| Formula | Symmetry | System | Method | Remark | Result |
|---|---|---|---|---|---|
| amorphous InGaZnO<sub>4</sub> | - | O atom (neighbours Ga at 1.84 Å (which has 4 O), In at 2.11 Å (5 O), In at 2.14 Å (5 O)), defect-free, quenched sample 3, 1 eV broadening, energy scale calibrated to ZnO's measured peak | r2SCAN with a full core hole | such values missed their lab check; a learned potential made the glass | onset of the O K-edge absorption (where the cross-section reaches 0.25 Mb) 531.50 eV; centroid of the O K-edge absorption (over 528 to 548 eV) 538.56 eV; peak energy of the O K-edge absorption (1st of 3 peaks) 533.0 eV; peak energy of the O K-edge absorption (2nd of 3 peaks) 537.4 eV; peak energy of the O K-edge absorption (3rd of 3 peaks) 543.8 eV |
| Hf<sub>0.5</sub>Zr<sub>0.5</sub>O<sub>2</sub> (Pca2₁) doped with Te at 3.12% of the cation sublattice | - | stress-free, one quasi-random Zr16Hf15TeO64 cell | r2SCAN+rVV10 | not checked against measurements | lattice constant a 5.263 Å; lattice constant b 5.048 Å; lattice constant c 5.069 Å |
| the gas-phase reaction La(nPr)3 → La(nPr)2 + nPr | - | - | ωB97M-V//PBE0-D3(BJ) | not checked against measurements | bond dissociation enthalpy at 298 K 283.7 kJ/mol; Gibbs energy of reaction at 298 K and 1 bar 221 kJ/mol; Gibbs energy of reaction at 500 K and 1 bar 176 kJ/mol; Gibbs energy of reaction at 700 K and 1 bar 131 kJ/mol |
| clean (10-10) surface of AlN | - | reaction GaCl(g) → GaCl* (adsorption of a growth species), 1.23 nm² cell | ωB97M-V//r2SCAN+rVV10 | not checked against measurements | adsorption energy (negative if bound) -2.68 eV |
| m-hafnium(IV) oxide | - | B atom occupying a Hf lattice site, charge 0, C1 symmetry, local vibrational mode: the highest of 3, mainly a stretch of O-B | DFT (r2SCAN) | - | share of the mode's kinetic energy (on the defect's B) 0.74; share of the mode's kinetic energy (on an O 1.36 Å from the defect's B) 0.18; share of the mode's kinetic energy (on an O 1.38 Å from the defect's B) 0.05 |
| ligand redistribution MoO<sub>2</sub>Br<sub>2</sub>(g) + SiH<sub>2</sub>I<sub>2</sub>(g) → MoO<sub>2</sub>BrI(g) + SiH<sub>2</sub>BrI(g) | - | - | CCSD(T)//ωB97X-D3(BJ) | not checked against measurements | reaction enthalpy at 298 K -8.1 kJ/mol |
| MeOH adsorbed on bare C54-TiSi2(001) | - | coverage 0.64 per nm², intact | r2SCAN+rVV10 | the thin slab distorts; the surface is metastable, as it has a lower form | net Bader charge on the adsorbate -0.01 e; work function change on adsorption -0.50 eV |
| elemental rhodium | #225 | freestanding 0.67-nm-thick (110)-oriented thin film, 5 atomic layers, 300 K, current along [1-10] | RPBE on rescaled r2SCAN geometries | not checked against measurements; functionals differ widely on its moments | ballistic conductance per width (Fermi level shifted by -0.2 eV) 14.2 G₀/nm; ballistic conductance per width (Fermi level shifted by -0.1 eV) 14.6 G₀/nm; ballistic conductance per width (Fermi level shifted by +0.1 eV) 15.2 G₀/nm; ballistic conductance per width (Fermi level shifted by +0.2 eV) 15.7 G₀/nm |
| an isolated pair of neutral B and Sc atoms | - | lowest electronic state found, relative to the separate atoms | scalar-relativistic CCSD(T) | not checked against measurements | interaction energy (0.8 Å apart) 61.18 eV; interaction energy (0.9 Å apart) 35.58 eV; interaction energy (1 Å apart) 21.01 eV; interaction energy (1.1 Å apart) 12.79 eV; interaction energy (1.2 Å apart) 8.059 eV; interaction energy (1.3 Å apart) 5.129 eV |
| two-HF pathway for Si–O cleavage in the Si(OSiH<sub>3</sub>)(OH)<sub>2</sub>-OSiH<sub>3</sub> model of SiO<sub>2</sub> in aqueous solution | - | 3 further explicit waters, etchant at 1 mol/L, its parts already together, an alternative to the lowest path found, associative path | LC-ωPBE-D3(BJ)/SMD//B3LYP-D4 | this method missed its lab check | Gibbs energy barrier at 25 °C (largest rise from the reactants or any minimum reached first) 68.3 kJ/mol |
| reaction Ru(dmbd)(CO)3* + O* → Ru(dmbd)(CO)2* + CO2* on Ru(0001) precovered with 5.0 O per nm² | - | 1.59 nm² cell, dmbd: 2,3-dimethylbutadiene | harmonic transition-state theory on r2SCAN+rVV10//rev-vdW-DF2 | the same calculation in rev-vdW-DF2 missed its lab check on clean surfaces' barriers; only an estimate, as no saddle converged; may be too fast, as any rise to the separated fragments isn't counted | log10 of the forward rate constant in s⁻¹ (200 °C, per site at unit coverages) -7.7; log10 of the forward rate constant in s⁻¹ (300 °C, per site at unit coverages) -3.9; log10 of the forward rate constant in s⁻¹ (400 °C, per site at unit coverages) -1.2 |
| H interstitial impurity inside a free-standing trigonal-prismatic (2H) MoTe<sub>2</sub> monolayer | - | - | r2SCAN+rVV10+SOC | such values missed their lab check | transition level above valence band (+1/0) 0.60 eV; transition level below conduction band (+1/0) 0.44 eV; transition level relative to the vacuum level (+1/0) -4.34 eV; transition level above valence band (0/-1) 1.19 eV; transition level below conduction band (0/-1) -0.15 eV; transition level relative to the vacuum level (0/-1) -3.76 eV |
| Si–O bond cleavage by aqueous HF<sub>2</sub>⁻ in the low-k organosilicate cluster model Si(CH<sub>3</sub>)<sub>3</sub>-OH | - | 3 further explicit waters, etchant at 1 mol/L, direct path with no adduct | DLPNO-CCSD(T)/CBS//B3LYP-D4 plus ωB97M-V/SMD solvation | this method missed its lab check | Gibbs energy barrier at 25 °C (largest rise from the reactants or any minimum reached first) 82.8 kJ/mol; log10 of the Eyring rate per bond in s⁻¹ (25 °C, 1 mol/L of etchant) -1.7 |
| wurtzite GaN | P63mc | Si on Ga's site, charge +1, C3v symmetry, local vibrational mode: the 3rd highest of 5, mainly a stretch of N-Si | DFT (r2SCAN) | may lie within the host's longitudinal optical band | share of the mode's kinetic energy (on an N 1.79 Å from the defect's Si) 0.57; share of the mode's kinetic energy (on the defect's Si) 0.17 |
| clean α-Al<sub>2</sub>O<sub>3</sub>(0001) | - | surface Al atom (bonded to 3 O, and to N of the adsorbate; 0.3 Å above the adsorbate-free surface's top heavy atom; one of 3 alike) beside intact adsorbed Zr(NEtMe)4, coverage 0.73 per nm² | HSE06 ΔSCF on r2SCAN+rVV10 geometries | its lab check passed, but had no case like this | core-level Al 2p3/2 binding-energy shift (relative to the substrate's own line) -0.64 eV |
| isolated neutral I–Hf diatomic system | - | lowest electronic state found, head-on collision, by centre-of-mass energy | scalar-relativistic ωB97M-V | not checked against measurements | distance of closest approach (at 300 eV) 0.999 Å; distance of closest approach (at 1000 eV) 0.744 Å; distance of closest approach (at 3000 eV) 0.548 Å |